Calculated properties

At the binary-encounter-Bethe (BEB) theory on G0W0 levels//ωB97X-D3(BJ) level, gaseous SbH2I (name: dihydridoiodoantimony) (remark: not checked against measurements) shows a total ionisation cross section σ_ion for 70 eV electrons of 11.3 Å², a total ionisation cross section σ_ion for 100 eV electrons of 10.2 Å², a total ionisation cross section σ_ion for 200 eV electrons of 7.22 Å², a total ionisation cross section σ_ion for 500 eV electrons of 3.89 Å² and a total ionisation cross section σ_ion for 1000 eV electrons of 2.28 Å².
According to binary-encounter-Bethe (BEB) theory on G0W0 levels//ωB97X-D3(BJ), gaseous SiMe(NEt2) (name: (diethylamido)(methyl)silicon) (remark: not checked against measurements) has a total ionisation cross section σ_ion for 70 eV electrons of 21.3 Å², a total ionisation cross section σ_ion for 100 eV electrons of 20.4 Å², a total ionisation cross section σ_ion for 200 eV electrons of 15.8 Å², a total ionisation cross section σ_ion for 500 eV electrons of 9.10 Å² and a total ionisation cross section σ_ion for 1000 eV electrons of 5.47 Å².
According to binary-encounter-Bethe (BEB) theory on G0W0 levels//ωB97X-D3(BJ), gaseous Ti(SiH3)Cl3 (name: trichloro(silyl)titanium) (remark: not checked against measurements) has a total ionisation cross section σ_ion for 70 eV electrons of 18.2 Å², a total ionisation cross section σ_ion for 100 eV electrons of 17.3 Å², a total ionisation cross section σ_ion for 200 eV electrons of 13.3 Å², a total ionisation cross section σ_ion for 500 eV electrons of 7.65 Å² and a total ionisation cross section σ_ion for 1000 eV electrons of 4.59 Å².
At the binary-encounter-Bethe (BEB) theory on G0W0 levels//ωB97X-D3(BJ) level, gaseous Te(NMe2)(OH) (name: (dimethylamido)(hydroxo)tellurium) (remark: not checked against measurements) shows a total ionisation cross section σ_ion for 70 eV electrons of 15.8 Å², a total ionisation cross section σ_ion for 100 eV electrons of 15.2 Å², a total ionisation cross section σ_ion for 200 eV electrons of 11.9 Å², a total ionisation cross section σ_ion for 500 eV electrons of 6.91 Å² and a total ionisation cross section σ_ion for 1000 eV electrons of 4.17 Å².
According to binary-encounter-Bethe (BEB) theory on G0W0 levels//ωB97X-D3(BJ), gaseous InH2(NMe2) (name: (dimethylamido)dihydridoindium) (remark: not checked against measurements) has a total ionisation cross section σ_ion for 70 eV electrons of 14.1 Å², a total ionisation cross section σ_ion for 100 eV electrons of 13.7 Å², a total ionisation cross section σ_ion for 200 eV electrons of 11.0 Å², a total ionisation cross section σ_ion for 500 eV electrons of 6.59 Å² and a total ionisation cross section σ_ion for 1000 eV electrons of 4.05 Å².
At the binary-encounter-Bethe (BEB) theory on G0W0 levels//ωB97X-D3(BJ) level, gaseous InMe3(thf) (name: trimethyl(tetrahydrofuran)indium) (remark: not checked against measurements) shows a total ionisation cross section σ_ion for 70 eV electrons of 27.5 Å², a total ionisation cross section σ_ion for 100 eV electrons of 26.8 Å², a total ionisation cross section σ_ion for 200 eV electrons of 21.5 Å², a total ionisation cross section σ_ion for 500 eV electrons of 12.7 Å² and a total ionisation cross section σ_ion for 1000 eV electrons of 7.78 Å².
According to binary-encounter-Bethe (BEB) theory on G0W0 levels//ωB97X-D3(BJ), gaseous Zr(OMe)4(NCMe) (name: (acetonitrile)tetramethoxozirconium) (remark: not checked against measurements) has a total ionisation cross section σ_ion for 70 eV electrons of 32.1 Å², a total ionisation cross section σ_ion for 100 eV electrons of 31.7 Å², a total ionisation cross section σ_ion for 200 eV electrons of 25.8 Å², a total ionisation cross section σ_ion for 500 eV electrons of 15.5 Å² and a total ionisation cross section σ_ion for 1000 eV electrons of 9.45 Å².
At the binary-encounter-Bethe (BEB) theory on G0W0 levels//ωB97X-D3(BJ) level, gaseous SeMe(iPr) (name: isopropyl(methyl)selenium) (remark: not checked against measurements) shows a total ionisation cross section σ_ion for 70 eV electrons of 17.0 Å², a total ionisation cross section σ_ion for 100 eV electrons of 16.1 Å², a total ionisation cross section σ_ion for 200 eV electrons of 12.4 Å², a total ionisation cross section σ_ion for 500 eV electrons of 7.04 Å² and a total ionisation cross section σ_ion for 1000 eV electrons of 4.22 Å².